Simulation summary

hexagonal Co$_{3}$Ru (space group No. 187), bands: pbesol by PBEsol+Gutzwiller => ratio of the Gutzwiller effective mass to the band mass 1.29, electronic specific heat coefficient per formula unit (Gutzwiller approximation) 30.1 mJ/(mol K²), r.m.s. on-site magnetic moment per Cartesian component at the largest-moment site (Gutzwiller method) 1.51 μ_B
Th2Cu2Pb (space group P4/mbm) by DFT (r2SCAN) => shear modulus G 28 GPa, Young modulus 76 GPa
monoclinic Mg$_{2}$V$_{2}$O$_{7}$ (space group No. 12) by DFT (r2SCAN) => magnetization M 0.0 μ_B/atom
orthorhombic Sc$_{2}$ZrCo (space group No. 62) by DFT (r2SCAN) => shear modulus G 31 GPa, Young modulus 83 GPa
β-Ca$_{2}$SiO$_{4}$ by r²SCAN0 => calculated E$_{gap}$ 7.9 eV
Pt5InAs (space group P4/mmm) by r²SCAN+rVV10 => bulk modulus 220 GPa
Mn6Co6Ga3Ge (space group R-3m), (11-26) surface by DFT (r2SCAN) => specific surface energy 2.0 J/m2
(10$\bar{1}$3) 2H-PbI$_{2}$ surface by r²SCAN+rVV10 => specific surface energy 0.2 J/m2